DFT results

We ran RPBE//rev-vdW-DF2 on the reaction Mo(OH)Cl4* → MoCl4* + OH* on Mo(110) (remark: this method puts whole depositions too far uphill) and found that its ΔE_r (each adsorbed species calculated separately) is -0.93 eV.
We ran rev-vdW-DF2//r2SCAN+rVV10 on the reaction SiH2I2(g) → SiH2I* + I* (dissociative adsorption; the two halves go to neighbouring atoms of two dimers in one row) at whichever two nearby dimer atoms give the lowest path (bare Si and bare Si) on bare Si(001)-2×1 surface (lateral cell area of 2.36 nm²) (remark: not checked against measurements; a state with two lone dangling bonds may have a lower, spin-polarized form) and found that its reaction energy ΔE, separated reactants → product is -2.56 eV.
We ran RPBE//rev-vdW-DF2 on the AlH3Cl + TiCl3 → TiHCl3 + AlH2Cl reaction with all species adsorbed on Al-terminated Al3Ti(110) (remark: this method puts whole depositions too far uphill) and found that its ΔE_r (each adsorbed species calculated separately) is -0.51 eV.
We ran RPBE//rev-vdW-DF2 on the reaction Mo((CH3)3CN)(N(CH3)2)* → Mo(N(CH3)2)* + (CH3)3CN* on Mo/N-terminated β-Mo2N(001) (remark: this method puts whole depositions too far uphill; the program warned about an electronic state) and found that its ΔE_r (each adsorbed species calculated separately) is 1.11 eV.
We ran optB88-vdW//r2SCAN+rVV10 on the reaction Hacac → acac* + H* (by O-H scission; Hacac = acetylacetone (enol)) on amorphous WO3 with 4.1 × 10¹⁴ OH/cm² (model of W native oxide) (slab cell with a surface area of 1.46 nm²) (remark: not checked against measurements; one patch of a glass that a learned potential made) and found that its ΔE, separated reactants → adsorbed products is -1.35 eV.
When the surface reaction CoCl* + H* = Co* + HCl* on the (0001) facet of Co is calculated with optB88-vdW//rev-vdW-DF2 (remark: this method puts whole depositions too far uphill), the ΔE_r (each adsorbed species calculated separately) is 1.68 eV.
We ran r2SCAN+rVV10 on the reaction N-H* + Hf(NO3)4 → N-Hf(NO3)3* + HNO3 at a full inhibitor layer of acetylacetone (enol) (bound by Hacac + NH2* → C5H7O2* + NH3; 3.4 per nm²), less one molecule per cell, on amorphous Si3N4 with surface densities of 4.3 NH2 and 4.3 NH per nm² (slab cell with a surface area of 1.16 nm²) (remark: not checked against measurements; its edge-sharing tetrahedra may be unusually reactive; one patch of a glass that a learned potential made; the slab has a lower form) and found that its reaction energy to the fully separated products, referenced to the separated reactants is 0.68 eV.
We ran r2SCAN+rVV10//rev-vdW-DF2 on the reaction NiF* → Ni* + F* on Ni-terminated δ-Ni2Si(100) (axes b < a < c) (remark: this method puts whole depositions too far uphill) and found that its ΔE_r (each adsorbed species calculated separately) is -0.46 eV.
When the reaction butanal → butanal* (bound by its C and its O) on amorphous MoO3 slab with a surface OH density of 4.1 per nm², modeling the native oxide on molybdenum (slab cell with a surface area of 1.46 nm²) is calculated with optB88-vdW//r2SCAN+rVV10 (remark: not checked against measurements; one patch of a glass that a learned potential made), the ΔE, separated reactants → adsorbed products is -0.68 eV.
When CHNH* dissociation to CNH* and H* on Mo/Si-terminated t-MoSi2(110) is calculated with r2SCAN+rVV10//rev-vdW-DF2 (remark: not checked against measurements), the ΔE_r (each adsorbed species calculated separately) is 1.05 eV.
We ran RPBE//rev-vdW-DF2 on *CH2CHC → *CHCHC + *H over Ru(10-15) (remark: not checked against measurements) and found that its ΔE_r (each adsorbed species calculated separately) is -0.28 eV.
When the reaction Al(CH3)2(Cp)* → Al(CH3)(Cp)* + CH3* on Al/Ni-terminated NiAl(110) is calculated with RPBE//rev-vdW-DF2 (remark: this method puts whole depositions too far uphill), the ΔE_r (each adsorbed species calculated separately) is -0.08 eV.
When the reaction MoF6* + H* → MoF5* + HF* on Si-terminated Mo3Si(110) is calculated with optB88-vdW//rev-vdW-DF2 (remark: this method puts whole depositions too far uphill), the ΔE_r (each adsorbed species calculated separately) is -0.08 eV.
We ran optB88-vdW//r2SCAN+rVV10 on the reaction O-H* + MoCl5 → O-MoCl4* + HCl on methylated amorphous SiO2 with 2.8 × 10¹⁴ Si-CH3/cm² and 1.4 × 10¹⁴ OH/cm² (SiOCH model) (slab cell with a surface area of 1.45 nm²) (remark: not checked against measurements; one patch of a glass that a learned potential made; the slab may have a lower form) and found that its ΔE, separated reactants → adsorbed products is -0.79 eV, its reaction energy to the fully separated products, referenced to the separated reactants is -0.42 eV and its E_des of the gaseous product is 0.37 eV.
When the reaction O-[C3H9Si]* + MoO2Cl2 → O-MoOCl2(O[C3H9Si])* at a full inhibitor layer of (dimethylamino)trimethylsilane (bound by SiMe3(NMe2) + H* → SiC3H9* + C2H7N; 2.5 per nm²), less one molecule per cell, on NH2/OH/NH-terminated amorphous Si2N2O (1.7, 3.4 and 3.4 groups/nm², respectively) (slab cell with a surface area of 1.18 nm²) is calculated with r2SCAN+rVV10 (remark: not checked against measurements; its edge-sharing tetrahedra may be unusually reactive; one patch of a glass that a learned potential made; the slab has a lower form), the ΔE, separated reactants → adsorbed products is -0.37 eV.
When the reaction Co(CH2CHCH)* → Co* + CH2CHCH* on Si-terminated CoSi2(111) is calculated with RPBE//rev-vdW-DF2 (remark: this method puts whole depositions too far uphill), the ΔE_r (each adsorbed species calculated separately) is 0.12 eV.
When the ALD surface step H2O* + Cl* → HCl* + OH* on the Al-terminated γ-TiAl(110) slab is calculated with optB88-vdW//rev-vdW-DF2 (remark: not checked against measurements), the ΔE_r (each adsorbed species calculated separately) is 0.33 eV.
When the reaction C4H10O3P* + H* → BuPO3H2 at a full inhibitor layer of butylphosphonic acid (bound by BuPO3H2 + OH* → PC4H10O3* + H2O; 3.3 per nm²) on a-HfO2 with an OH site density of 6.7 sites/nm² (slab cell with a surface area of 1.19 nm²) is calculated with rev-vdW-DF2//r2SCAN+rVV10 (remark: r2SCAN+rVV10 missed its lab check on layers' densities and losses; one patch of a glass that a learned potential made; other bonds change too), the energy change of reaction, with the products still adsorbed is 0.72 eV, the reaction energy with products at infinite separation is 3.52 eV and the E_des of the gaseous product is 2.81 eV.
We ran r2SCAN+rVV10//rev-vdW-DF2 on SiHI(ads) → SiH(ads) + I(ads) on NiSi(010) (Ni/Si termination, b < a < c) (remark: not checked against measurements) and found that its ΔE_r (each adsorbed species calculated separately) is -0.33 eV.
We ran r2SCAN+rVV10//rev-vdW-DF2 on dissociation of adsorbed COH into CO* and H* on Si-terminated TaSi2(10-12) (remark: not checked against measurements) and found that its ΔE_r (each adsorbed species calculated separately) is -0.86 eV.
We ran r2SCAN+rVV10//rev-vdW-DF2 on the reaction MoF3* → MoF2* + F* on Si-terminated Mo5Si3(110) (remark: this method puts whole depositions too far uphill) and found that its ΔE_r (each adsorbed species calculated separately) is -0.32 eV.
When the etch step *NH + HCl(g) → Cl (on 1 Ga) + *NH-H (HCl splitting its H-Cl bond) on NH2- and H-covered (10-10) face of GaN (one NH2 on each topmost gallium, one H on each topmost nitrogen) (0.99 nm² slab model) is calculated with rev-vdW-DF2//r2SCAN+rVV10 (remark: not checked against measurements), the ΔE (separated reactants → product) is 0.92 eV.
When the reaction Ir(cod)* → Ir(cyclo[CCH2CH2CHCHCH2CH2CH])* + H* on Si-terminated IrSi(011) (axes b < a < c) (cod: 1,5-cyclooctadiene) is calculated with optB88-vdW//rev-vdW-DF2 (remark: this method puts whole depositions too far uphill), the ΔE_r (each adsorbed species calculated separately) is 0.48 eV.
When the etch step *TaCl4 + *Cl → TaCl5(g) (the Ta is an adatom, and takes Cl from the terrace) on Ta(110) with 4.9 Cl per nm² on its terrace (1.23 nm² cell) is calculated with r2SCAN+rVV10 (remark: not checked against measurements), the ΔE_rxn (to separated products) is 5.33 eV.
When the reaction MoO2Cl2 → MoO2Cl* + Cl* at a full inhibitor layer of 1-hexyne (bound by BuCCH → C6H9* + ½ H2; 5.6 per nm²) on bare TiN(100) (1.78 nm² cell) is calculated with r2SCAN+rVV10 (remark: not checked against measurements), the ΔE, separated reactants → adsorbed products is -2.77 eV.
When loss of one Cl atom from adsorbed Al(CH3)2Cl2 to the surface, forming Al(CH3)2Cl* and Cl*, on Al-terminated CuAl2(001) (θ phase) is calculated with rev-vdW-DF2 (remark: this method puts whole depositions too far uphill), the ΔE_r (each adsorbed species calculated separately) is 0.01 eV.
When dissociation of adsorbed CH2C(C)N into CH2CC* and N* on Al-terminated Al3Ta(110) is calculated with rev-vdW-DF2 (remark: not checked against measurements), the ΔE_r (each adsorbed species calculated separately) is 0.41 eV.
We ran RPBE//rev-vdW-DF2 on the reaction Rh(EtCp)(cod)* → Rh(EtCp)* + cod* on Rh(111) (cod: 1,5-cyclooctadiene) (remark: this method puts whole depositions too far uphill) and found that its ΔE_r (each adsorbed species calculated separately) is -0.60 eV.
We ran RPBE//rev-vdW-DF2 on the reaction Ta((CH3)3CNH2)N* → TaN* + (CH3)3CNH2* on N-terminated ε-TaN(10-11) (remark: this method puts whole depositions too far uphill) and found that its ΔE_r (each adsorbed species calculated separately) is -0.08 eV.
We ran RPBE//rev-vdW-DF2 on the Langmuir–Hinshelwood step H* + TiCl4* → TiCl3* + HCl* over silicon-terminated C49-TiSi2(021) (a < c < b cell) (remark: this method puts whole depositions too far uphill; the surface itself rearranges) and found that its ΔE_r (each adsorbed species calculated separately) is 0.97 eV.
When the reaction Si-O + NH3 → Si-NH2 + H-O of one molecule with one Si-O bond in organosilicate glass (SiCOH) with one methyl group to three Si (modelled as Si30C10O55H30) (at one 1.62 Å bond picked for a low transition state, with the attacked Si bonded to 4 O, and the leaving O to 2 Si at an angle of 122° to the bond) is calculated with r2SCAN+rVV10 (remark: this method missed its lab check on reaction energies; the glass is a bond-switching model), the energy change on reaction, starting from the free gas and the gas-free glass (negative when favoured) is 0.18 eV.
When the reaction Si-O + H2 → Si-H + H-O of one molecule with one Si-O bond in phosphorus-doped oxide (PSG) with 1 P per 8 Si (Si32P4O74 cell) (attack at the Si of one SiO4 unit, 1.63 Å bond picked for low final-state energy, leaving O shared by 2 Si with a bridging angle of 156°) is calculated with PBE0-D3(BJ) on r2SCAN+rVV10 geometries (remark: the same calculation in r2SCAN+rVV10 missed its lab check on reaction energies; the glass is a bond-switching model), the energy change on reaction, starting from the free gas and the gas-free glass (negative when favoured) is 0.41 eV.